At the PBEsol level, Si: silicon with 1 Al added and 3 Si removed, in charge state +1, structure 588c1d shows an energy from the start of -0.54 eV.